compound	functional	remark	result
gas-phase reaction Sn(OMe)4 + H2O → Sn(OH)(OMe)3 + MeOH	PBE0-D3(BJ)	not checked against measurements; the saddle lies below the separated products; the reactants first form a complex; the barrier from the reactants' complex may be much higher	activation enthalpy at 298 K (one step, from separated reactants) -19.9 kJ/mol; activation entropy at 298 K and 1 bar (one step, from separated reactants) -162 J/(mol K)
the gas-phase reaction ZrCl3(OEt) → ZrCl3(OH) + C2H4	r²SCAN-D4//PBE0-D3(BJ)	not checked against measurements	activation enthalpy at 298 K (one step) 237.3 kJ/mol